DFT results

Ga on the Si site (site 1 of 8) in CGeSi8 (R3m, No. 160) (1 out of 32) was studied in HSE12s, where its DOS near EF (about ±0.4 eV) equals 0.070 states/eV per atom.
The (10-10) surface of Mo3Co3Al2 (R32) (10.0 Å film) was studied in r2SCAN meta-GGA, where its mean nearest-neighbour (NN) spacing equals 2.407 Å, its separation of the film's two opposite outermost atomic planes equals 8.447 Å and its shortest interatomic distance d_min equals 2.283 Å.